DFT results

Within DD-PBE0 on HSE06 geometries, the (Sn<sub>Zn</sub> + Ag<sub>Zn</sub>) complex in zinc oxide (charge +2, spin 1/2, about C1 symmetry, nucleus: Zn with 4 O at 1.94 to 2.00 Å, 3.05 Å from the atom with the most spin) (remark: the sign means little, as η is near 1) is found to have a ⁶⁷Zn electric quadrupole coupling e²qQ/h of -7.20 MHz.